Calculated properties

1. BeP<sub>2</sub>O<sub>6</sub> (space group I-42m, No. 121): r2SCAN+rVV10 net spin moment 0.00 μB per atom
2. Pt<sub>2</sub>Ge (space group I4/mmm, No. 139): DFT (r2SCAN) net spin moment 0.00 μB per atom